Computed values

| Compound | Case | Theory | Remark | net growth per cycle (GPC) of Al at 100 °C [atoms/nm²] | net growth per cycle (GPC) of Ni at 100 °C [atoms/nm²] |
|---|---|---|---|---|---|
| thermal ALD recipe for Ni2Al3 that doses Ni(Me-amd)2, Al(CH3)2Cl and H2 in that order onto the Al-terminated Ni2Al3(10-11) substrate | doses: 10 Pa for 2 s then 100 Pa for 10 s then 100 Pa for 10 s, with 5 s purges, Me-amd: N,N'-dimethylacetamidinate | a mean-field microkinetic model on rev-vdW-DF2 (worse than guessing on published processes) | this model missed its lab check; growth from the precursor alone may be false; the precursor already loosens a ligand as it lands; the model has no sink for the precursor's carbon, so any that stays limits growth; saturation is unsure, as dense layers rebuild the surface; by-products leave only because the model's crowding weakens their binding; unlimited, CVD-like growth from an endless supply of gas, off the film's composition, with solid C favoured; not yet steady | 0.00 | 0.78 |